{"formula": "4H-silicon carbide", "case": "fluorine–boron complex (F_i–B_C), 4H polytype, charge -1, spin 1/2, on the quasi-cubic site of C, about Cs symmetry, nucleus: C with 4 Si at 1.86 to 1.93 Å, 4.49 Å from the atom with the most spin", "xc": "r²SCAN on HSE06 geometries", "remark": "this charge is never the stable one", "∫(ρ↑ − ρ↓) dV over the atom's Voronoi cell [electrons]": 0.015}
{"formula": "monoclinic hafnium oxide", "case": "scandium–fluorine complex (Sc_Hf–F_O), charge +1, spin 1/2, on the O site with 3 Hf at a mean 2.08 Å, about C1 symmetry, nucleus: Sc with 6 O at 2.09 to 2.21 Å and 1 F at 2.19 Å, part of the defect, 2.16 Å from the atom with the most spin", "xc": "r²SCAN on HSE06 geometries", "∫(ρ↑ − ρ↓) dV over the atom's Voronoi cell [electrons]": -0.007}